Simulation summary

1. K5RbS6 (Amm2), -4.5% biaxial strain in the (100) plane: GGA-PBE lowest q = 0 optical phonon frequency ν_opt (minus sign if imaginary) 72.25 cm-1, mean electronic dielectric constant ε∞ 3.112
2. Zr3Nb2C5 (I4/mmm), at 5 GPa: GGA-PBE DOS within ~0.2 eV of EF 0.296 states/eV per atom
3. trigonal Cu2CdSnO4 (P-3m1, no. 164), (0001)-plane biaxial strain: +1.5%, cell clamped out of plane: GGA-PBEsol spin polarisation near the Fermi level -38.61 %, largest atomic spin magnetic moment 0.182 μ_B, strain-induced change in total energy 3.260 meV atom⁻¹, average in-plane normal stress (+ tensile, − compressive) 2.657 GPa
4. WSSe, sheet, -1.6% in-plane biaxial strain: Stillinger-Weber (force field) lowest q = 0 optical phonon frequency ν_opt (minus sign if imaginary) 201.9 cm-1
5. BiAlO3 (R3m): GGA-PBE formation energy from the elements -2.1 eV per atom
6. tetragonal HfZr2SiO8 (I-4, no. 82), at a pressure of 10 GPa: HSE06@PBE theoretical lowest direct bandgap 6.359 eV
7. cubic LaSe (Fm-3m, no. 225), same cell size and shape as LaTe: GGA-PBE average distance from each atom to its closest neighbor 3.240 Å, average distance from the Se site to its 6 nearest neighbors 3.240 Å
8. TiMoPt2Ni2 (C2/m), +2% biaxial strain in the (001) plane, other dimensions held: GGA-PBEsol DOS within ~0.2 eV of EF 0.815 states/eV per atom